## gallium zinc oxide (amorphous, 1 Ga per 2 Zn), Zn atom (bonded to 5 O; 3.47 Å from the defect) at an O vacancy holding one H (charge -1; as H on metal; the missing O was bonded to 1 Ga and 2 Zn; nearest metals Zn at 1.3 Å, Zn at 2.0 Å, Ga at 2.7 Å, Ga at 3.2 Å and Ga at 3.4 Å)
DFT (r2SCAN) results
remark: not checked against measurements; a learned potential made the glass; metals trap two of the electrons, and in HSE06 such forms are almost never as stable as charge +1; without the cell's charged background, about 0.2 eV higher per unit of positive charge; with the core hole its sign may differ
initial-state Zn 1s core-level shift (CLS) from the mean Zn binding energy in the defect-free film: 0.04 eV
initial-state Zn 1s core-level binding energy shift relative to the same atom in the defect-free structure: 0.06 eV